Calculated properties

We ran r2SCAN on the (111) surface of baddeleyite-type scandium oxyfluoride and found that its surface energy is 0.9 J/m².
We ran r2SCAN on the (20-1) surface of AgCuTiTe<sub>3</sub> [C2/m, no. 12] and found that its surface energy is 0.1 J/m².
We ran r2SCAN+rVV10 on the (105) surface of AgMg<sub>2</sub>AlTe<sub>4</sub> [I-4, no. 82] (remark: perhaps lowered by a distortion) and found that its surface energy is 0.5 J/m².
When the (110) surface of Fe3Co4 [I4/mmm] is calculated with r2SCAN, the surface energy is 2.7 J/m².
We ran r2SCAN on the (100) surface of YGaN<sub>2</sub> [Pmc2<sub>1</sub>, no. 26] and found that its surface energy is 1.2 J/m².
When the (230) surface of AgCu<sub>2</sub>AsS<sub>4</sub> [Pmn2<sub>1</sub>, no. 31] is calculated with r2SCAN, the surface energy is 0.3 J/m².
When the (10-10) surface of Mn4Ta2O9 [P-3c1] is calculated with r2SCAN+U, the surface energy is 1.0 J/m².
We ran r2SCAN+rVV10 on the (20-1) surface of Ca<sub>3</sub>Al<sub>2</sub>As<sub>4</sub> [C2/c, no. 15] (remark: may be polar) and found that its surface energy is 0.9 J/m².
We ran r2SCAN on the (102) surface of CuMg<sub>2</sub>InSe<sub>4</sub> [I-42m, no. 121] and found that its surface energy is 0.5 J/m².
When the (112) surface of Ba<sub>4</sub>Bi<sub>2</sub>O [I4mm, no. 107] is calculated with r2SCAN+rVV10, the surface energy is 0.6 J/m².
We ran r2SCAN on the (011) surface of CaUPt<sub>2</sub>Ge<sub>2</sub> [Pmn2<sub>1</sub>, no. 31] and found that its surface energy is 1.0 J/m².
We ran r2SCAN+rVV10 on the (311) surface of zinc-blende InSb [F-43m] and found that its surface energy is 0.6 J/m².
We ran r2SCAN+rVV10 on the (110) surface of Be<sub>2</sub>GeSiN<sub>4</sub> [I-4, no. 82] and found that its surface energy is 2.8 J/m².
When the (210) surface of Hg4Se3S [Pmn21] is calculated with r2SCAN+rVV10 (remark: perhaps lowered by a distortion), the surface energy is 0.3 J/m².
We ran r2SCAN on the (210) surface of Sr2Ga2S5 [Pbca] (remark: perhaps lowered by a distortion) and found that its surface energy is 0.6 J/m².
We ran r2SCAN on the (001) surface of Y<sub>2</sub>SiSe [I4<sub>1</sub>/amd, no. 141] and found that its surface energy is 0.8 J/m².
When the (010) surface of PtSnO<sub>4</sub> [Cmmm, no. 65] is calculated with r2SCAN, the surface energy is 1.3 J/m².
We ran r2SCAN on the (111) surface of PtAu<sub>7</sub> [Fm-3m, no. 225] and found that its surface energy is 1.0 J/m².
We ran r2SCAN on the (101) surface of ReNi [P4/mmm, no. 123] and found that its surface energy is 2.5 J/m².
We ran r2SCAN+rVV10 on the (11-1) surface of phosphorus pentaselenide [P2<sub>1</sub>/c, no. 14] and found that its surface energy is 0.2 J/m².
When the (010) surface of Ba2PaO4 [Pbam] is calculated with r2SCAN, the surface energy is 0.8 J/m².
We ran r2SCAN on the (01-11) surface of NaCaNdF6 [P3] and found that its surface energy is 0.7 J/m².
We ran r2SCAN on the (310) surface of A15 V<sub>3</sub>Ir and found that its surface energy is 3.3 J/m².
When the (101) surface of defect chalcopyrite cadmium gallium selenide is calculated with r2SCAN+rVV10, the surface energy is 0.6 J/m².
When the (041) surface of LaCoNi<sub>4</sub> [Cmmm, no. 65] is calculated with r2SCAN, the surface energy is 1.8 J/m².
When the (100) surface of Y3Co2Ge7 [Cmmm] (no spin) is calculated with r2SCAN, the surface energy is 1.1 J/m².
When the (012) surface of Tl2Ag2GeTe4 [P2/c] is calculated with r2SCAN+rVV10 (remark: perhaps lowered by a distortion), the surface energy is 0.2 J/m².
When the (201) surface of BaCdAsF [P4/nmm, no. 129] is calculated with r2SCAN+rVV10, the surface energy is 0.8 J/m².
We ran r2SCAN on the (012) surface of TiTa<sub>6</sub>W<sub>5</sub> [Amm2, no. 38] and found that its surface energy is 3.0 J/m².
We ran r2SCAN+U on the (10-1) surface of MnSn(PO4)2 [P21/m] and found that its surface energy is 0.7 J/m².
When the (10-11) surface of huntite-type yttrium gallium borate is calculated with r2SCAN, the surface energy is 0.9 J/m².
We ran PBEsol on the (001) surface of MgCrFe<sub>2</sub>B<sub>4</sub> [Pmmm, no. 47] and found that its surface energy is 1.7 J/m².